Calculated properties

Mn2Fe2PdNi3 (110) in P4/mmm, film thickness 7.5 Å / DFT-PBEsol / net magnetic moment μ: 1.92 Bohr magnetons per atom
K3H2GeNO3 in P-1, neutral nitrogen vacancy (VN), 40-site supercell / BEEF-vdW / net magnetic moment of the simulation cell (spin only): 0.926 μ_B / largest on-site spin moment: 0.044 μ_B
Ti2Si3 in Fmmm, vanadium dopant on a titanium site (11-fold site), site fraction 1/12 / DFT (LDA) / DOS within ~0.4 eV of E_F: 0.408 states/eV per atom
Fe5Co6Si (001) in Immm, film thickness 11.8 Å / DFT-HSE06 (remark: doubtful: it includes the strain energy of another functional's geometry) / γ_surf: 2.85 J m-2
Ba4Sr8MgIn3 in I4mm / PET-OMat-S (machine-learned potential) / isotropic shear modulus μ (Hill approximation): 9.74 GPa / Young's modulus (Voigt–Reuss–Hill average): 23.70 GPa / max. Γ phonon freq. (computed cell): 149.4 cm-1 / E_mix (ref. BaSr2Mg and BaSr2In, both P4mm): 0.691 meV/atom / Hill-averaged Poisson ratio: 0.217 / polycrystalline P-wave velocity: 2.753 km s⁻¹
Ba4SeTe3 in Cmmm, neutral barium vacancy (VBa) (next to 2 Se and 4 Te), 32-site supercell / DFT-HSE06 / theoretical largest gap near E_F: 2.082 eV / theoretical energy separation between the highest filled and lowest empty states: 0.000 eV / largest on-site spin moment: 0.554 μ_B
LaFAt2 in R3m / r2SCAN+rVV10+SOC / theoretical minimum direct band gap: 1.617 eV
La2Pd2AlGa3Ge2 in C2 / DFT-PBEsol (remark: doubtful: it relaxed to a cell whose proportions differ from the given one's by over 8%) / DOS within ~0.4 eV of E_F: 0.274 states/eV per atom / E_mix (ref. LaPdGa2Ge and LaPdAl2Ge, both Imm2): 7.847 meV/atom
Ga6AlAs6Sb in R3m, neutral As-on-Ga antisite (site 3 of 6), 42-atom cell, from the pure elements / SevenNet-0 (machine-learned potential) / E_form: 1.35 eV
Na2PdH6 (111) in Fm-3m, film thickness 4.2 Å / WC / electron affinity χ: 2.04 eV
Nb3Cu in P4/nmm, neutral copper-on-niobium antisite defect (CuNb) (next to 1 Cu and 13 Nb), 32-site supercell / r2SCAN+SOC / DOS within ~0.4 eV of E_F: 0.789 states/eV per atom
Ca2AlGaO5 in P1 / MACE-MPA-0+D3(BJ) (machine-learned potential) / cell volume per atom: 11.8 Å^3/atom
NiCu2Zn3 (10-10) in P-3m1, film thickness 3.5 Å / BEEF-vdW / work function φ: 4.09 eV
Pt2Al3 in P-3m1, gallium dopant on an aluminum site (GaAl) (6-fold site), site fraction 1/27 / BEEF-vdW / ΔE_sub: 0.70 eV
Na2SrSnI6 in R3, neutral Sr vacancy, 40-atom cell, from the pure elements / DFT-r2SCAN / E_form: 6.51 eV
ThSe, film with its surfaces parallel to the (110) planes, thickness ~10 Å, Hf replacing the outermost Th atoms / DFT-r2SCAN / work function φ: 3.18 eV
ScZnIn2, film with its surfaces parallel to the (001) planes, thickness ≈ 7 Å, indexed as {0001} in the underlying hexagonal cell, Ga substituted for the outermost In / DFT-HSE06 / DOS within ~0.2 eV of E_F: 0.476 states/eV per atom
WTiSn2S8 in C2/m, neutral sulfur interstitial (S(i)), 24-site supercell / rVV10 (remark: doubtful: the cell's symmetry or starting geometry may have kept it from a lower structure) / DOS within ~0.4 eV of E_F: 0.412 states/eV per atom
CaLu2O4 in Fd-3m, neutral O vacancy, 28-atom cell, from the pure elements / DFT-r2SCAN / E_form: 6.96 eV
Li2BaAs2 (100) in I4/mmm, film thickness 6.7 Å / DFT-PBEsol / ionization potential (IP): 2.77 eV
Ga2Al2P3As in C2 / DD-RSH-CAM / theoretical largest gap near E_F: 2.124 eV / theoretical energy separation between the highest filled and lowest empty states: 2.124 eV
Mg3Ga in Pm-3m, (111) surface, 10.0 Å film / DFT (LDA) (remark: doubtful: it includes the strain energy of another functional's geometry) / γ_surf: 0.69 J m-2
Zr2ZnAl in Amm2 / MACE-MPA-0 (machine-learned potential) / cell volume per atom: 19.1 Å^3/atom
MoNi5 (10-10) in P-62m, film thickness 7.5 Å / DFT-r2SCAN / γ_surf: 2.66 J m-2
LaY2Cu in P4/mmm / DFT-r2SCAN / DOS within ~0.2 eV of E_F: 1.236 states/eV per atom / mean Fermi velocity ⟨v_F⟩: 3.039 10⁵ m/s
ThSiSe in I4/mmm, Ni substituting for Si, 1 in 10 / GAM (remark: doubtful: it includes the strain energy of another functional's geometry) / ΔE_sub: 0.83 eV
Mg3Cd3S4Te2 in P3m1, neutral cadmium vacancy (VCd) (next to 1 S and 3 Te), 48 atoms per supercell, pure elements as reference / MACE-MPA-0 (machine-learned potential) / E_form: 1.59 eV
Sb3Se2 in R-3m, neutral antimony vacancy (VSb) (3-fold site), 35-site supercell / r2SCAN+D3(BJ)+SOC / DOS within ~0.4 eV of E_F: 0.401 states/eV per atom
Ca2AgZn3Sn4 in P-4m2, neutral zinc-on-tin antisite defect (ZnSn) (site 1 of 3), 30 atoms per supercell, pure elements as reference / DFT-PBEsol (remark: doubtful: it relaxed to a cell whose proportions differ from the given one's by over 8%) / E_form: 0.02 eV
huanzalaite (MgWO4), silicon dopant on a tungsten site (SiW), site fraction 1/4 / DD-RSH-CAM / theoretical energy separation between the highest filled and lowest empty states: 4.303 eV / net magnetic moment of the simulation cell (spin only): 2 μ_B / largest on-site spin moment: 0.739 μ_B
Mg4Sc5Al in P4/mmm, Mn substituting for Mg (14-fold site), 1 in 16 / DFT-r2SCAN / DOS within ~0.4 eV of E_F: 0.821 states/eV per atom
ZrP2O6F2 in P-3m1 / vdW-DF2 (remark: doubtful: it relaxed to a cell whose proportions differ from the given one's by over 8%) / cell volume per atom: 13.7 Å^3/atom